Calculated properties

Task: estimate the B2GP-PLYP-D3(BJ)//ωB97X-D3(BJ) result for the gas-phase dissociative ionization e⁻ + Si(OH)(OEt) → Si(OEt) + OH⁺ + 2 e⁻ (remark: not checked against measurements).
Answer: thermochemical threshold energy at 0 K 18.20 eV

Q: What does rev-vdW-DF2//r2SCAN+rVV10 give for the reaction Cl(g) → Cl(surface) on initially bare Pt(111), after adsorbing 5.0 Cl per nm² (0.80 nm² cell) (remark: r2SCAN+rVV10 missed its lab check; r2SCAN+rVV10's magnetism here may be an artefact)?
A: The mean reaction energy (from zero up to this coverage) is -2.78 eV.

Q: What does LAK on r2SCAN geometries give for a Ga atom (bonded to 4 O; 3.30 Å from the defect) at an O vacancy (charge +2; the missing O was bonded to 1 In, 1 Ga and 1 Zn; nearest metals Zn at 2.3 Å, In at 3.3 Å, Ga at 3.3 Å and In at 3.6 Å) in amorphous InGaZnO4 with a low mass density of 4.75 g cm⁻³ (remark: such values missed their lab check; a learned potential made the glass; the sign means little, as η is near 1)?
A: The quadrupole coupling C_Q of ⁷¹Ga is 33.4 MHz.

Task: estimate the r2SCAN+rVV10 result for an O atom (in ClMoO2; bonded to Mo, and to Al of the surface) of reacted MoO2Cl2 (split into ClMoO2 (on Al and N) and Cl (on Al)) on bare AlN(10-10) (coverage 1.08 per nm²) (remark: other products may be lower).
Answer: bond length O-Mo 1.84 Å, bond length O-Al (to the surface) 1.75 Å and height above the adsorbate-free surface's top heavy atom 1.7 Å